Calculations on the bound P–vacancy pair, with the vacancy on the Ru site, in RuO2 [No. 136] (P coordinated by 6 O) with DFT (r2SCAN) (remark: run without spin, though r2SCAN would give the crystal moments) yield a partial charge on phosphorus from Bader analysis of 3.57 e and a Bader atomic volume of phosphorus of 3.1 Å^3.